Simulation summary

Within r²SCAN, rhombohedral W₂Cr₃Mn (R3̄m) is found to have a magnitude of the Mn spin magnetic moment with spin-orbit coupling of 2.50 μB.
Within r²SCAN, trigonal NaLi₂YAs₂ (P3̄m1) is found to have an E_f of -1.1 eV per atom.
monoclinic KLiZnO₂ (C2/m) was studied in r2SCAN shifted to the HSE06 gap, where its refractive index at 589 nm for light polarized almost perpendicular to the bc plane equals 1.77, its n(589 nm) at 5° from c equals 1.79 and its RI at 589 nm (along b) equals 1.80.
Within r²SCAN, rhombohedral Sc₂Rh₄GaSn (R3̄m) is found to have a ρλ along the worst axis of 13.6 ×10⁻¹⁶ Ω m² and a current spin polarization of 22 %.